First-principles data

At the r2SCAN level, In4Te3 (R-3m) shows a signed spin polarisation of the current (majority +, minority −) of 0.00 %, a lowest plasma frequency ωp along any direction of 4.41 eV, a maximum directional plasma frequency ωp,max of 5.09 eV, a resistivity scaling figure of merit ρ0 × λ of 16.6 10⁻¹⁶ Ω m², a ρ0λ along the optimal transport axis of 15.5 10⁻¹⁶ Ω m² and a ρλ figure of merit along the least favorable axis of 19.1 10⁻¹⁶ Ω m².
At the r2SCAN level, CaY4Ni2Bi (I4/mcm) shows a signed spin polarisation of the current (majority +, minority −) of 0.00 %, a lowest plasma frequency ωp along any direction of 1.87 eV, a maximum directional plasma frequency ωp,max of 2.01 eV, a resistivity scaling figure of merit ρ0 × λ of 31.7 10⁻¹⁶ Ω m², a ρ0λ along the optimal transport axis of 31.3 10⁻¹⁶ Ω m² and a ρλ figure of merit along the least favorable axis of 32.6 10⁻¹⁶ Ω m².
According to r2SCAN, Zr5Te3I (Cm) has a signed spin polarisation of the current (majority +, minority −) of 0.00 %, a lowest plasma frequency ωp along any direction of 2.01 eV, a maximum directional plasma frequency ωp,max of 2.67 eV, a resistivity scaling figure of merit ρ0 × λ of 34.9 10⁻¹⁶ Ω m², a ρ0λ along the optimal transport axis of 25.2 10⁻¹⁶ Ω m² and a ρλ figure of merit along the least favorable axis of 46.4 10⁻¹⁶ Ω m².
At the r2SCAN+rVV10 level, Sn2SbSe (R-3m) shows a signed spin polarisation of the current (majority +, minority −) of 0.00 %, a vF (rms) of 7.74 10⁵ m/s, a lowest plasma frequency ωp along any direction of 6.10 eV, a resistivity scaling figure of merit ρ0 × λ of 10.6 10⁻¹⁶ Ω m², a ρ0λ along the optimal transport axis of 10.4 10⁻¹⁶ Ω m² and a ρλ figure of merit along the least favorable axis of 11.2 10⁻¹⁶ Ω m².
According to r2SCAN+rVV10, PdIn (P213) has a signed spin polarisation of the current (majority +, minority −) of 0.00 %, a vF (rms) of 7.80 10⁵ m/s, a lowest plasma frequency ωp along any direction of 5.37 eV, a resistivity scaling figure of merit ρ0 × λ of 14.1 10⁻¹⁶ Ω m², a ρ0λ along the optimal transport axis of 14.1 10⁻¹⁶ Ω m² and a ρλ figure of merit along the least favorable axis of 14.1 10⁻¹⁶ Ω m².
According to r2SCAN, LiRhPdSb (P4/nmm) has a signed spin polarisation of the current (majority +, minority −) of 0.00 %, a lowest plasma frequency ωp along any direction of 4.54 eV, a maximum directional plasma frequency ωp,max of 6.66 eV, a resistivity scaling figure of merit ρ0 × λ of 15.0 10⁻¹⁶ Ω m², a ρ0λ along the optimal transport axis of 10.4 10⁻¹⁶ Ω m² and a ρλ figure of merit along the least favorable axis of 19.3 10⁻¹⁶ Ω m².
At the r2SCAN level, Y3S4 (I4/mmm) shows a signed spin polarisation of the current (majority +, minority −) of 0.00 %, a lowest plasma frequency ωp along any direction of 3.01 eV, a maximum directional plasma frequency ωp,max of 4.04 eV, a resistivity scaling figure of merit ρ0 × λ of 26.8 10⁻¹⁶ Ω m², a ρ0λ along the optimal transport axis of 24.0 10⁻¹⁶ Ω m² and a ρλ figure of merit along the least favorable axis of 35.2 10⁻¹⁶ Ω m².
According to r2SCAN, PaOs2 (Cmc21) has a signed spin polarisation of the current (majority +, minority −) of 0.00 %, a lowest plasma frequency ωp along any direction of 2.17 eV, a maximum directional plasma frequency ωp,max of 3.26 eV, a resistivity scaling figure of merit ρ0 × λ of 20.5 10⁻¹⁶ Ω m², a ρ0λ along the optimal transport axis of 17.3 10⁻¹⁶ Ω m² and a ρλ figure of merit along the least favorable axis of 28.0 10⁻¹⁶ Ω m².